First-principles data

Q: What does r2SCAN+rVV10 give for rutile-type IrO₂(101) on orthorhombic NiGe(011)?
A: The work of separation (WoS) is 1.82 J/m2, the minimum interfacial distance is 1.80 Å and the CPD is 0.582 eV.

Q: What does r2SCAN+rVV10 give for P63/mmc MoS2(0001) on P-3m1 MgO2H2(0001)?
A: The work of separation (WoS) is 0.318 J/m2, the minimum interfacial distance is 2.79 Å and the interfacial dipole shift is 0.405 eV.

Task: estimate the r2SCAN+rVV10 result for Pnma ZrPtGe(101) on P63/mmc Ru(10-11).
Answer: work of separation (WoS) 4.43 J/m2, minimum interfacial distance 2.34 Å and CPD -1.18 eV

Q: What does r2SCAN+rVV10 give for cubic SnTe(100) on cubic SrTiO₃(100), coincidence cell 2?
A: The work of separation (WoS) is 0.601 J/m2, the minimum interfacial distance is 2.08 Å and the interfacial dipole shift is 1.76 eV.